Formula	Symmetry	System	Method	Remark	log10 of the vacancy concentration per host atom required to trap 50% of the Cl at 100 °C	log10 of the vacancy concentration per host atom required to trap 50% of the Cl at 400 °C	log10 of the vacancy concentration per host atom required to trap 50% of the Cl at 800 °C
Ni3Si	Pm-3m	one Cl atom captured by the Ni monovacancy	r2SCAN+rVV10 on rescaled r2SCAN geometries	not checked against measurements; the small cell strains the interstitial, raising its energy	-57.8	-31.8	-19.7
Mo2C	Pbcn	one Cl atom captured by the C monovacancy	r2SCAN+rVV10 on rescaled r2SCAN geometries	not checked against measurements; the lowest interstitial has a host atom off its site, which may take a high barrier to reach; in the undisturbed crystal it would dissolve less, bind to vacancies more strongly and perhaps move faster	-19.8	-11.1	-7.0
Nb2N	P-31m	one Cl atom captured by the Nb monovacancy	PBEsol on rescaled r2SCAN geometries	not checked against measurements; the lowest interstitial has a host atom off its site, which may take a high barrier to reach; in the undisturbed crystal it would dissolve less, bind to vacancies more strongly and perhaps move faster	-49.2	-27.5	-17.4
MoN	Pnma	Cl trapped at a vacancy of N	PBEsol on rescaled r2SCAN geometries	not checked against measurements; the small cell strains the interstitial, raising its energy	-54.3	-30.1	-18.8